Computed values

Formula; Symmetry; System; Method; Remark; Result
Sn₂S₃Te; -; Bi_Sn (next to 4 S and 2 Te) in a sheet, on 1 of 12 sublattice sites; N12; -; work function 5.72 eV
(100)-oriented triclinic LaAu₃As₂ surface; P-1; thickness t = 8.4 Å; HSEsol; -; theoretical VBM–CBM gap 0.00 eV
(100)-oriented orthorhombic Ba₂CdSb₂ surface; Cmc2₁; thickness t = 4.9 Å; r²SCAN; -; E_surf 0.55 J/m2
CrAlF6; R-3; -; SevenNet-0 (machine-learned potential); without LO-TO splitting; ω_max(Γ) 616 cm-1
(100)-oriented tetragonal CaIrSn₃ surface; I4mm; thickness t = 7.1 Å; GGA-PBEsol; doubtful: the cells may differ in a second way, such as a distortion that only some of them made, so their differences needn't come from the stated change; DOS near EF (about ±0.2 eV) 0.538 states/eV per atom
cubic Sc₃SiC; Pm-3m; Sn_Si, on 1 of 8 sublattice sites; GGA-PBEsol; -; DOS near EF (about ±0.4 eV) 0.424 states/eV per atom
tetragonal MgTi₂Pt₂CuZn₂; P-4m2; neutral Zn_Ti, simulation box of 32 atoms; GGA-PBEsol; -; DOS near EF (about ±0.4 eV) 0.554 states/eV per atom
orthorhombic YNi₃Zn₂; Cmmm; Ti_Y, on 1 of 6 sublattice sites; r²SCAN+SOC; -; substitution energy 1.35 eV